First-principles data

Crystal; Symmetry; Case; Functional; Remark; Result
RbCuO2; Cmcm; -; r²SCANh, of the electrons alone, at long wavelengths; -; "double refraction 0.810; real part of the refractive index 1.854"
pyrite-type palladium diantimonide(211) surface; -; -; r2SCAN; -; γ_surf 0.83 J m-2
ordered Sc3.5In1.5N; Cmmm; temperature: 750; Boltzmann equation in the hybrid HSE06; "without scattering by electrons; metallic, and in good metals electrons carry most of the heat; the lattice part leaves out scattering by electrons, so may be too high"; "orientationally averaged κph at T = 750 K from the BTE with HSE06 force constants 2.96 W/m-K; κL along the lowest-κ direction at 750 K (HSE06, BTE) 1.85 W/m-K; κph anisotropy ratio (max/min, 750 K, HSE06-BTE) 1.95"
Ba3In2O6; I4/mmm; -; HSE06, on the structure from r²SCAN, of the electrons alone, at long wavelengths; -; "birefringence at the HSE06 level 0.053; HSE06 refractive index 1.986"